Simulation summary

* monoclinic HfO2 (space group P2_1/c), La substituting for Hf, spin-polarized, total moment 1 μB at charge state 0 and 0 μB at charge state -1: HISS (remark: such values missed their lab check) vertical luminescence energy for conduction-band electron capture, initial defect charge 0 3.66 eV